Task: estimate the r2SCAN+D3(BJ)-ATM result for Ca2Sc3O6 (space group C2/m, no. 12).
Answer: E_f -3.51 eV atom⁻¹

Q: What does DFT (PBEsol) give for Rb4HfO4 (space group I-42m, no. 121)?
A: The E_f is -1.99 eV atom⁻¹.